Simulation summary

Crystal  Space group  Functional  Calculated band gap [eV]
tetragonal W6BaO12  I4/m  DFT (r2SCAN)  0.55